With DFT-HSE06, we obtain for an Au_Si center in 3C-silicon carbide (space group F-43m) (3C polytype, charge -2, spin 1/2, about Cs symmetry) an integrated spin density summed over all Au sites of 0.24 electrons, an integrated spin density summed over all C sites of 0.67 electrons and an integrated spin density summed over all Si sites of 0.09 electrons.
With DD-PBE0 on HSE06 geometries, we obtain for Au on C's site in C (space group Fd-3m) (charge 0, spin 3/2, about Td symmetry) an integrated spin density summed over all Au sites of 0.64 electrons and an integrated spin density summed over all C sites of 2.36 electrons.